Simulation summary

With PBE+rVV10L, we obtain for δ′-NbN (No. 194) (remark: doubtful) a mean Fermi velocity of 4.579 10⁵ m/s.
With DFT-r2SCAN, we obtain for hcp Sn (remark: doubtful) a mean Fermi velocity of 13.59 10⁵ m/s.
Calculations on rhombohedral LiErSe2 (No. 166) (-1.2% (0001) biaxial strain) with DFT (LDA) yield a mean Fermi velocity of 0.352 10⁵ m/s and a largest spin moment on one atom of 2.625 μB.
Calculations on ZrMoN2 (P-6m2) (-2% biaxial strain in the (10-10) plane) with DFT-r2SCAN (remark: doubtful) yield a mean Fermi velocity of 2.660 10⁵ m/s.
With DFT-PBEsol, we obtain for GePb3 (P-4m2) (at 2 GPa) (remark: doubtful) a mean Fermi velocity of 6.225 10⁵ m/s.
Calculations on TiNi austenite with revPBE (remark: doubtful) yield a mean Fermi velocity of 3.300 10⁵ m/s.
Calculations on body-centered cubic Mg with DFT-PBE (remark: doubtful) yield a mean Fermi velocity of 12.77 10⁵ m/s.
With revPBE, we obtain for cubic Zr3Sc (No. 221) a mean Fermi velocity of 3.069 10⁵ m/s.
With DFT-r2SCAN, we obtain for CuGa (P4/mmm) (remark: doubtful) a mean Fermi velocity of 10.49 10⁵ m/s.
With WC, we obtain for hexagonal NiCu (No. 187) a mean Fermi velocity of 3.442 10⁵ m/s.
With DFT (LDA), we obtain for tetragonal ordered Al0.5In0.5 (No. 123) (uniaxial [001] strain of +4.5%) (remark: doubtful) a mean Fermi velocity of 14.00 10⁵ m/s and an energy relative to the unstrained cell of 7.445 meV/atom.
Calculations on tetragonal CuGeO2 (No. 99) (at 1 gigapascals) with r2SCAN+rVV10 (remark: doubtful: two programs disagree under rev-vdW-DF2) yield a mean Fermi velocity of 4.876 10⁵ m/s.